{"compound": "ZrHf3CN3", "space_group": "No. 25", "method": "DFT (PBEsol)", "formation energy [eV per atom]": -1.7}
{"compound": "BeMn3Te4", "space_group": "P3m1", "method": "AM05", "remark": "not the ground state; doubtful: it includes the strain energy of another functional's geometry", "formation energy [eV per atom]": 0.1}
{"compound": "CoNiS2", "space_group": "No. 115", "method": "HSE06 hybrid DFT", "remark": "doubtful: it includes the strain energy of another functional's geometry", "formation energy [eV per atom]": -0.4}
{"compound": "Al4Ta2Ti", "space_group": "No. 139", "method": "AM05", "formation energy [eV per atom]": -0.2}
{"compound": "Ru2Mo2VTi3N4", "space_group": "No. 5", "method": "PET-MAD-S 1.6 (machine-learned potential)", "formation energy [eV per atom]": -0.8}
{"compound": "Au2SiS3", "space_group": "No. 36", "method": "rVV10", "formation energy [eV per atom]": -0.4}
{"compound": "CuNiSr2P2", "space_group": "No. 187", "method": "SevenNet-l3i5 (machine-learned potential)", "formation energy [eV per atom]": -0.8}
{"compound": "ordered Ge0.25Sn0.75", "space_group": "No. 122", "method": "r2SCAN meta-GGA", "formation energy [eV per atom]": 0.0}
{"compound": "AlPO4", "space_group": "No. 13", "measured": "AlPO4 (phase not stated): formation enthalpy -1733 kJ/mol, or -2.994 eV/atom (298 K)", "method": "r2SCAN+D3(BJ)-ATM", "remark": "doubtful: it includes the strain energy of another functional's geometry", "formation energy [eV per atom]": -2.6}
{"compound": "Al2PtCo2La", "space_group": "No. 66", "method": "HSE06 hybrid DFT", "formation energy [eV per atom]": -0.5}
{"compound": "K3RbCdAs2", "space_group": "R3m", "method": "WC", "remark": "doubtful: it includes the strain energy of another functional's geometry", "formation energy [eV per atom]": -0.4}
{"compound": "ZnAgCuSiTe4", "space_group": "No. 82", "method": "HSE06 hybrid DFT", "formation energy [eV per atom]": -0.3}
{"compound": "PbCdNa2S2Se2", "space_group": "No. 42", "method": "r2SCAN+D3(BJ)", "remark": "doubtful: it includes the strain energy of another functional's geometry", "formation energy [eV per atom]": -0.8}
{"compound": "LiSn2Cl5", "space_group": "P1", "method": "DFT-LDA", "remark": "doubtful: it includes the strain energy of another functional's geometry", "formation energy [eV per atom]": -1.3}
{"compound": "MgZnSi", "space_group": "F-43m", "method": "HSE06 hybrid DFT", "formation energy [eV per atom]": 0.1}
{"compound": "ScKFr2I6", "space_group": "No. 225", "method": "DFT (PBEsol)", "formation energy [eV per atom]": -1.6}
{"compound": "Zn2PBr", "space_group": "No. 115", "method": "PET-OMAD-S (machine-learned potential)", "formation energy [eV per atom]": -0.5}
{"compound": "ordered InP0.4As0.6", "space_group": "No. 119", "method": "DFT (PBEsol)", "formation energy [eV per atom]": -0.2}
{"compound": "ordered InP0.2As0.8", "space_group": "No. 160", "method": "PET-OMAD-S+D3(BJ) (machine-learned potential)", "formation energy [eV per atom]": -0.1}
{"compound": "Na2AsF5", "space_group": "No. 107", "method": "rSCAN", "formation energy [eV per atom]": -2.5}
{"compound": "CuAu5", "space_group": "No. 123", "method": "r2SCAN+SOC", "formation energy [eV per atom]": 0.0}
{"compound": "NaBrCl2", "space_group": "R-3m", "method": "PET-MAD-S 1.6 (machine-learned potential)", "remark": "doubtful: it relaxed to a cell whose proportions differ from the given one's by over 8%", "formation energy [eV per atom]": -1.0}
{"compound": "Pd2CaAs4", "space_group": "No. 139", "method": "r2SCAN meta-GGA", "formation energy [eV per atom]": -0.4}
{"compound": "TiVN", "space_group": "P3m1", "method": "WC", "formation energy [eV per atom]": -1.3}
{"compound": "PtZrSe3Te", "space_group": "No. 156", "method": "OFR2", "remark": "doubtful: it includes the strain energy of another functional's geometry", "formation energy [eV per atom]": -0.9}
{"compound": "PbIrZrLi", "space_group": "No. 216", "method": "MS2", "formation energy [eV per atom]": -0.6}
{"compound": "CoCa2O3", "space_group": "No. 164", "method": "r2SCAN+rVV10", "remark": "doubtful: the run may have ended in a false, metastable or unconverged electronic or spin state", "formation energy [eV per atom]": -2.5}
{"compound": "ZnAuBa4", "space_group": "No. 123", "method": "HSE06 hybrid DFT", "formation energy [eV per atom]": -0.3}
{"compound": "AuV4", "space_group": "No. 87", "method": "HSE06 hybrid DFT", "formation energy [eV per atom]": -0.1}
{"compound": "GaAlIn2P2Sb2", "space_group": "No. 6", "method": "rev-vdW-DF2", "formation energy [eV per atom]": -0.2}
{"compound": "Cd2Mg2S3Se", "space_group": "No. 8", "method": "optB88-vdW", "remark": "doubtful: it includes the strain energy of another functional's geometry", "formation energy [eV per atom]": -1.1}
{"compound": "RbAg2PS4", "space_group": "No. 121", "method": "DFT-LDA", "remark": "doubtful: it includes the strain energy of another functional's geometry", "formation energy [eV per atom]": -0.5}